Computed values

At the r²SCAN with HSE06 band edges level, Ti on AlGaSb2(110) (remark: this method failed a lab check: a barrier's change between two contacts on one III–V crystal; this method failed a lab check: a barrier's change between two nitrides or other such compounds on Si or Ge) shows a Φ_Bn of 0.37 eV and a Φ_Bp of 0.48 eV.
At the r²SCAN with HSE06 band edges level, the iron germanide/aluminum antimonide (001) contact (remark: this method failed a lab check: a barrier's change between two contacts on one III–V crystal; this method failed a lab check: a barrier's change between two nitrides or other such compounds on Si or Ge) shows a Φ_Bn of 0.97 eV and a Φ_Bp of 0.60 eV.
At the r²SCAN+rVV10 with HSE06 band edges level, Nb₃Si(100) [P4₂/n] on top of AlGaN₂(100) [Pmc2₁] [wurtzite (11-20)] (remark: this method failed a lab check: a barrier's change between two metals on one substrate) shows a Φ_Bn of 2.03 eV and a Φ_Bp of 2.36 eV.
According to r²SCAN+rVV10 with HSE06 band edges, palladium diarsenide (100) [Pa-3] on top of tin(IV) fluoride (001) [I4/mmm] (remark: this method failed a lab check: a barrier's change between two metals on one substrate) has a Φ_Bn of 0.12 eV and a Φ_Bp of 5.42 eV.
According to r²SCAN with HSE06 band edges, the Hf₅Ge₃/zinc oxide (0001) contact (remark: this method failed its lab check) has a Φ_Bn of -0.81 eV and a Φ_Bp of 3.31 eV.
At the r²SCAN with HSE06 band edges level, the palladium/SiGe(100) contact shows a Φ_Bn of 0.74 eV and a Φ_Bp of 0.29 eV.
At the r²SCAN+rVV10 with HSE06 band edges level, a silver(111)/corundum-type gallium oxide (11−20) stack shows a Φ_Bn of 0.65 eV.
At the r²SCAN with HSE06 band edges level, the HfZn₂/silicon(111) contact (remark: this method failed its lab check) shows a Φ_Bn of 0.44 eV and a Φ_Bp of 0.68 eV.
At the r²SCAN with HSE06 band edges level, HfIr3 on GaN(000-1) (remark: this method failed its lab check) shows a Φ_Bn of 0.91 eV and a Φ_Bp of 2.24 eV.
According to r²SCAN with HSE06 band edges, the Er₃Si₅/silicon(110) contact, with Ti segregation (remark: this method failed its lab check; 4f levels left out) has a Φ_Bn of 0.59 eV and a Φ_Bp of 0.53 eV.
According to r²SCAN+rVV10 with HSE06 band edges, Im-3m Cs(110) on Fd-3m ZnGa2O4(110) (remark: this method failed a lab check: a barrier's change between two metals on one substrate) has a Φ_Bn of 0.24 eV and a Φ_Bp of 4.18 eV.
According to r²SCAN with HSE06 band edges, the nickel monoboride/AlGaN₂(10-10) contact (remark: this method failed its lab check) has a Φ_Bn of 1.62 eV and a Φ_Bp of 2.56 eV.
According to r²SCAN+rVV10 with HSE06 band edges, nickel monoaluminide (110)/molybdenum ditelluride monolayer (remark: this method failed a lab check: a barrier's change between two contacts, against spectra) has a Φ_Bn of 0.56 eV and a Φ_Bp of 0.815 eV.
At the r²SCAN+rVV10 with HSE06 band edges level, manganese antimonide (10-11) [P6₃/mmc] on top of barium trisulfide (100) [P-42₁m] (remark: this method failed a lab check: a barrier's change between two metals on one substrate) shows a Φ_Bn of 0.91 eV and a Φ_Bp of 1.54 eV.
At the r²SCAN with hybrid band edges level, a film of a-Ba₀.₈Zr₀.₂O₁.₂ on InGaAs₂ (remark: a learned potential made the glass; this method failed its lab check) shows a barrier height for electrons going from InGaAs₂ to Ba₀.₈Zr₀.₂O₁.₂ of 1.946 eV and a barrier height for holes going from InGaAs₂ to Ba₀.₈Zr₀.₂O₁.₂ of 1.739 eV.
At the r²SCAN with HSE06 band edges level, the gadolinium monosilicide/silicon(100) contact, with Ba segregation (remark: this method failed its lab check; 4f levels left out) shows a Φ_Bn of 0.29 eV and a Φ_Bp of 0.83 eV.